formula & symmetry & case & method & remark & result \\
\hline
gaseous WF3 & - & name: tungsten trifluoride & B2GP-PLYP-D3(BJ)//ωB97X-D3(BJ) & the doublet is spin-contaminated, so the true gap may differ much; a ground state's spin is unsure & electronic energy of the S = 1/2 state relative to the S = 3/2 state 0.24 eV \\
bare Mo(110) surface & - & reaction MoCl5 → MoCl4* + Cl* at a full inhibitor layer of imidazole (bound by imidazole → C3H3N2* + ½ H2; 5.9 per nm²), 1.54 nm² cell & r2SCAN+rVV10 & - & shorter of the two reacting Mo-Cl distances at the TS 2.90 angstrom; transition-state Mo-Cl distance of the reacting pairs, longer of the two 3.12 angstrom \\
dissociation of CHCHCHCHC* into CCHCHCHC* and H* on Si-terminated hexagonal MoSi$_2$(10$\bar{1}$1) & - & - & r2SCAN+rVV10//rev-vdW-DF2 & not checked against measurements & energy of reaction with all species adsorbed separately 0.27 eV \\
reaction Ru(tmm)(CO)3(g) + SiH3CH3(g) → RuSi(s) + 5/3 CH3CCH(g) + 3 CO(g) + 8/3 H2(g) & - & tmm: trimethylenemethane & ωB97M(2) with measured sublimation enthalpies and rev-vdW-DF2's formation energy of the solid & the same calculation in ωB97M-V missed its lab check & 298 K reaction enthalpy 3.50 eV \\
CH$_3$CH(CH$_3$)NC(CH$_3$)NC(CH$_3$)CH$_3$* + O* -> CH$_3$CH(CH$_3$)NC(CH$_3$)NC(CH$_2$)CH$_3$* + OH* on Cu (111) & - & - & r2SCAN+rVV10//rev-vdW-DF2 & the same calculation in rev-vdW-DF2 missed its lab check & transition-state energy relative to the separately adsorbed reactants 0.22 eV \\
gaseous Sc(OH)2 & - & name: dihydroxoscandium & binary-encounter-Bethe (BEB) theory on Hartree-Fock orbitals with an ωB97M-V threshold & not checked against measurements; Hartree-Fock's electronic state may differ from DFT's & Maxwellian EII rate coefficient at kT_e = 2 eV 1.3e-15 m³/s; Maxwellian EII rate coefficient at kT_e = 3 eV 5.1e-15 m³/s; Maxwellian EII rate coefficient at kT_e = 5 eV 1.9e-14 m³/s; Maxwellian EII rate coefficient at kT_e = 10 eV 6.6e-14 m³/s \\
gaseous SnH3(OH)⁻ & - & doublet, anion of: trihydrido(hydroxo)tin & ωB97X-D3(BJ) & the ion is at best metastable & ∠(H–Sn–O)_max 160 ° \\
β-LiPb & Pm-3m & - & DFT-PBEsol & not checked against measurements; the lattice has imaginary phonons at 295 K in one or more functionals & G/A (ballistic) across (001) 0.792 ×10¹⁵ S/m²; G/A (ballistic) across (110) 0.910 ×10¹⁵ S/m²; G/A (ballistic) across (111) 0.995 ×10¹⁵ S/m²; orientation-averaged ballistic conductance per unit area 0.902 ×10¹⁵ S/m² \\
am-InGaZnO$_4$ & - & Ga atom (neighbours O at 1.79, 1.80 and 1.90 Å; H at 1.62 Å; nearest metal Zn at 3.00 Å; 1.62 Å from the defect) at an O vacancy holding two H (charge 0; as two H on metals; the missing O was bonded to 2 Ga and 1 Zn; nearest metals Ga at 1.7 Å, Ga at 1.9 Å, Zn at 2.0 Å, Zn at 3.8 Å and In at 3.9 Å) & LAK ΔSCF on r2SCAN geometries & not checked against measurements; a learned potential made the glass & Ga 2p core-level shift (CLS) from the mean Ga binding energy in the pristine film 0.17 eV \\
CH$_3$N* → CH$_2$N* + H* on the Si-terminated C54-TiSi$_2$(111) surface & - & - & rev-vdW-DF2 & this method missed its lab check & forward barrier E$_a$,fwd, referenced to the adsorbed reactant 1.10 eV \\
amorphous In-Ga-Zn oxide (In:Ga:Zn = 1:1:2) & - & O atom (neighbours Zn at 1.94 Å (which has 4 O), Zn at 2.10 Å (5 O), In at 2.18 Å (5 O), In at 2.30 Å (6 O)), defect-free, quenched sample 3, 1 eV broadening, energy scale calibrated to ZnO's measured peak & r2SCAN with a full core hole & such values missed their lab check; a learned potential made the glass & leading-edge position of the O K-edge XAS at σ$_{abs}$ = 0.25 Mb 531.44 eV; centroid energy of the O K-edge absorption spectrum between 528 and 548 eV 537.99 eV; O K-edge XANES peak energy (peak 1 of 2) 532.7 eV; photon energy of O K-edge absorption peak 2 of 2 538.0 eV \\
the gas-phase dissociative ionization e⁻ + BMe2(AsH3) → BMe(AsH3) + CH3⁺ + 2 e⁻ & - & - & ωB97M-V//ωB97X-D3(BJ) & not checked against measurements; a ground state's spin is unsure; the neutral has a lower form & thermodynamic threshold energy at 0 K 13.27 eV \\
Nb3Al & Pm-3n & off-center Cl on Nb's site & r2SCAN + defect scattering theory & not checked against measurements; the lattice has imaginary phonons in one or more functionals; may not be converged with the cell's size; may depend on the cell's size & dilute-limit defect resistivity per at.% 46.4 μΩ cm per at.% \\
Ru interstitial in amorphous SiBCN with an H content of 8% & - & charge +4, mean over cells' lowest sites & DFT-r2SCAN & the glass is a bond-switching model; the guest binds to a flaw of the glass in some cells; charge or spin leaves the guest in some cells & Bader partial charge of ruthenium 0.65 e; total spin moment M$_{tot}$ 0.7 μB \\
the gas-phase dissociation Ru(CO)4(NH3) → Ru(CO)4 + NH3 & - & - & PBE0-D3(BJ)//ωB97X-D3(BJ) & not checked against measurements & dissociation energy at 0 K 0.91 eV \\
amorphous Si4O5N2 & - & reaction Si-O + NH3 → Si-NH2 + H-O of one molecule with one Si-O bond, at one 1.67 Å bond picked for a low transition state and for a low product, with the attacked Si bonded to 3 O and 1 N, and the leaving O to 2 Si at an angle of 91° to the bond & PBE0-D3(BJ) on r2SCAN+rVV10 geometries & barely checked against measurements; a learned potential made the glass; other bonds change too; probably about 0.2 eV too low, to judge by coupled cluster on molecules; the highest of 2 saddles; the molecule is no longer intact at the start & E$_{act}$ with respect to the molecule's most favorable state next to the bond 0.89 eV \\
gaseous RuF2(OH) & - & name: difluoro(hydroxo)ruthenium & ωB97M-V//ωB97X-D3(BJ) & - & Ru(4d) character of the hole left by vertical ionisation 47 %; O(2p) character of the hole left by vertical ionisation 35 %; F(2p) character of the hole left by vertical ionisation 16 %; hole-orbital RMS radius (vertical ionisation) 1.4 angstrom \\
4H-silicon carbide & P6$_3$mc, no. 186 & carbon vacancy paired with titanium substituting for silicon, on the hexagonal site of C and the quasi-cubic site of Si, net spin 1 μB at charge -1 and 0 μB at charge -2 & DFT-HSE06 & such values missed their lab check & Franck–Condon relaxation energy in charge state -1 after a vertical transition from charge state -2 0.43 eV; Huang–Rhys factor on the q = -1 potential energy surface, starting from the q = -2 structure 7.9; effective mode energy in charge state -1, one-dimensional -1/-2 configuration coordinate 48 meV; Franck–Condon relaxation energy in charge state -2 after a vertical transition from charge state -1 0.43 eV; Huang–Rhys factor on the q = -2 potential energy surface, starting from the q = -1 structure 7.6; effective mode energy in charge state -2, one-dimensional -1/-2 configuration coordinate 49 meV \\
In-Ga-O in the amorphous phase (In:Ga at. ratio 3:1) & - & In atom (bonded to 6 O; 3.88 Å from the defect) at interstitial H (charge -1; as H on metal; nearest metals In at 1.8 Å, In at 2.2 Å, In at 2.5 Å, In at 3.0 Å and In at 3.1 Å) & LAK on r2SCAN geometries & such values missed their lab check, which had only other elements; a learned potential made the glass; usually not the lowest form at this charge & ¹¹⁵In quadrupolar coupling constant C_Q -172 MHz \\
Al(N(CH3)2)2Br adsorbed on Al/Sc-terminated Al3Sc(111) & - & - & rev-vdW-DF2 & - & d_C–N of the adsorbed species 1.48 angstrom \\
a 6-atom Ag cluster on bare Si(100), with buckled dimers (p(2×2)) & - & lowest heaped or upright form & r2SCAN+rVV10 & - & smallest Ag-Ag separation within the cluster 2.69 angstrom; closest contact with a surface Si atom 2.51 angstrom; net atomic charge summed over the cluster, Bader method -0.06 e; Hirshfeld net spin population N↑ − N↓ of the cluster 0.0 μB; cluster/support interaction energy with the isolated cluster kept at its adsorbed geometry (positive for attraction) 9.11 eV \\
amorphous SiO$_2$ with a methylated surface, used as a model of SiOCH, having 2.8 Si-CH$_3$ and 1.4 OH per square nanometer & - & aniline adsorbed, 1.45 nm² cell & transition-state theory on r2SCAN+rVV10 & not checked against measurements; one patch of a glass that a learned potential made; the slab may have a lower form & activation energy of non-dissociative desorption at 250 °C (Arrhenius) 0.82 eV; log10 of the frequency factor for molecular desorption in s⁻¹ at 250 °C 17.6; log10(k$_{des}$/s⁻¹) for molecular desorption at 150 °C 7.8; log10(k$_{des}$/s⁻¹) for molecular desorption at 250 °C 9.7; log10(k$_{des}$/s⁻¹) for molecular desorption at 350 °C 10.9; log10(k$_{des}$/s⁻¹) for molecular desorption at 450 °C 11.8 \\
fluorinated monoclinic HfO2(001), with 7.6 bridging F per nm² & - & recoil ejection of F from the surface, kick along the outward normal to the F atom, which has 2 F-Hf bonds to the surface and is outermost, 1.06 nm² cell at 0 K, one trajectory after a recoil of 8.735 eV & r2SCAN molecular dynamics & the fragment may still share charge with the slab where its flight was stopped & perpendicular kinetic energy E$_⊥$ of F at 5.84 fs 7.67 eV; perpendicular kinetic energy E$_⊥$ of F at 12.28 fs 5.93 eV; perpendicular kinetic energy E$_⊥$ of F at 18.36 fs 4.67 eV; perpendicular kinetic energy E$_⊥$ of F at 26.66 fs 3.56 eV; perpendicular kinetic energy E$_⊥$ of F at 36.08 fs 2.80 eV; perpendicular kinetic energy E$_⊥$ of F at 44.72 fs 2.43 eV \\
alpha-quartz germanium oxide & - & phosphorus substituting for oxygen, with the pure elements as reservoirs & DFT-HSE06 & not checked against measurements & defect formation energy E^f for a mid-gap Fermi level 4.48 eV; stable charge state q at midgap E$_F$ 1 e; formation energy E$_f$ of the defect with charge +4 for a Fermi level at the top of the valence band -5.01 eV; formation energy E$_f$ of the defect with charge +3 for a Fermi level at the top of the valence band -3.53 eV; formation energy E$_f$ of the defect with charge +1 for a Fermi level at the top of the valence band 1.55 eV; formation energy E$_f$ of the defect with charge 0 for a Fermi level at the top of the valence band 4.89 eV \\